NiSb$_{2}$(010)/Nb$_{2}$Se$_{9}$(010) stack by r2SCAN+rVV10 with HSE06 band edges (remark: this method failed a lab check: a barrier's change between two metals on one substrate) -> n-type SBH 0.869 eV, p-type SBH 0.619 eV
Ba/BAs(001) Schottky junction by r2SCAN with HSE06 band edges (remark: this method failed a lab check: a barrier's change between two contacts on one III–V crystal; this method failed a lab check: a barrier's change between two nitrides or other such compounds on Si or Ge) -> n-type SBH 1.42 eV, p-type SBH 0.343 eV